Hf₂Zr₂VMoNi₂ (space group No. 107) | LDA (remark: doubtful: it includes the strain energy of another functional's geometry) | energy of mixing from HfZrMoNi and HfZrVNi in the P4mm structure: 3.192 meV/atom